r2SCAN run on YSc2Fe6 [I41/amd] finished: magnetization M = 1.2 μB per atom
r2SCAN run on Ti5Ni3 [I4/mcm] finished: magnetization M = 0.0 μB per atom